Calculated properties

Task: estimate the r²SCAN result for pyrochlore Er2V2O7 (remark: 4f levels left out).
Answer: calculated Eg 0.00 eV

Task: estimate the HSE06 result for InAsSe (Pnma).
Answer: calculated Eg 1.19 eV

Q: What does HSE06 give for Al2CS (R-3m)?
A: The calculated Eg is 3.29 eV.

Q: What does HSE06 give for CrV15Si8O56 (P1)?
A: The calculated Eg is 2.40 eV.